Simulation summary

Cd6TeS2Se3 [No. 5] by PET-OMAD-S (machine-learned potential) -> formation energy -0.55 eV per atom
SbTaH8 [No. 47] by PBE+D3(BJ) -> formation energy 0.32 eV per atom
ordered SnS0.25Se0.75 [No. 123] by PET-MAD-S 1.6 (machine-learned potential) -> formation energy -0.41 eV per atom
rock-salt InN [Fm-3m] by PBEsol -> formation energy 0.14 eV per atom; vs measured: InN (P63mc): formation enthalpy = -4.8 kcal/mol (298 K)